DFT results

Crystal  Space group  Functional  Formation energy [eV/atom]
SrMgMn$_{2}$O$_{4}$  I$\bar{4}$2m, no. 121  r2SCAN  -2.36
LiCuGe  P4/nmm, no. 129  r2SCAN  -0.14